Simulation summary

compound	case	method	remark	result
adsorbed CHCHCCHC on the Si termination of C49-TiSi₂(021) (indexed with a < c < b)	-	r2SCAN+rVV10//rev-vdW-DF2	the same calculation in rev-vdW-DF2 missed its lab check	E_form using CH₄ gas and H₂ gas as references 6.03 eV
Ta(CH₃O)₂ on Al-terminated Al₃Ta(110)	-	rev-vdW-DF2	this method missed its lab check	formation energy (reference phases: Ta(s), CH₄(g), H₂O(g), H₂(g)) 0.48 eV
atomic H adsorbed on Mo(110) precovered with 2.7 N(CH3)2 per nm²	1.12 nm² cell	optB88-vdW//rev-vdW-DF2	the same calculation in rev-vdW-DF2 missed its lab check on clean surfaces	formation energy w.r.t. H₂ gas -0.72 eV; shift in adsorption energy vs. the clean surface (positive if weaker) -0.05 eV
adsorbed Ta(NH₃)Cl₄ species on the N-terminated (101̄1) facet of ε-phase TaN	-	RPBE//rev-vdW-DF2	the same calculation in rev-vdW-DF2 missed its lab check; some starts fell apart, so it may be short-lived	formation energy (reference phases: Ta(s), HCl(g), NH₃(g), H₂(g)) -6.10 eV
Ru(101̄1) with adsorbed CCHC(C)CHC	-	rev-vdW-DF2	this method missed its lab check	E_form using CH₄ gas and H₂ gas as references 5.16 eV
NbI₂ on Si-terminated NbSi₂(101̄2)	-	r2SCAN+rVV10//rev-vdW-DF2	the same calculation in rev-vdW-DF2 missed its lab check; the surface itself rearranges	formation energy relative to Nb(s), HI(g) and H₂(g) -4.10 eV
AlH adsorbed at the Al-terminated γ-TiAl(110) surface	-	optB88-vdW//rev-vdW-DF2	the same calculation in rev-vdW-DF2 missed its lab check	ΔEf vs. Al(s) and H₂(g) -0.54 eV
CH3N(C)CH2 adsorbed on Ir(111)	-	r2SCAN+rVV10//rev-vdW-DF2	the same calculation in rev-vdW-DF2 missed its lab check	ΔEf (vs. CH₄(g), NH₃(g), H₂(g)) 2.79 eV
F at an interstitial site in amorphous In-Ga-Zn oxide (In:Ga:Zn = 2:3:1 at. ratio)	at a site where it rests at charge -1 as a fluoride ion, with F bonded to Zn at 2.10 Å, In at 2.18 Å, In at 2.55 Å, In at 2.63 Å, Fermi level at the conduction band minimum, against ½F2	DD-PBE0	a learned potential made the glass; not checked against measurements; one site in one model	formation energy in charge state -1 -3.60 eV
Ti(C₂H₄)Br₃ on Al-terminated Al₃Ti(110)	-	RPBE//rev-vdW-DF2	the same calculation in rev-vdW-DF2 missed its lab check	formation energy (reference phases: Ti(s), HBr(g), CH₄(g), H₂(g)) -2.23 eV
substitutional chlorine impurity (Cl_O) in amorphous In-Ga-Zn-O of composition In:Ga:Zn = 2:2:1	at an O site originally bonded to In at 2.12 Å, Zn at 2.13 Å, In at 2.19 Å, In at 2.25 Å, Fermi level at the conduction band minimum, against ½Cl2 and ½O2	HSE06 (relaxed in HSE06)	a learned potential made the glass; not checked against measurements; one site in one model; includes a lasting rearrangement of the glass	formation energy in charge state -1 3.43 eV
atomic B adsorbed on Ru/Si-terminated CsCl-type RuSi(110)	-	RPBE//rev-vdW-DF2	the same calculation in rev-vdW-DF2 missed its lab check	E_form using BH₃ gas and H₂ gas as references 0.17 eV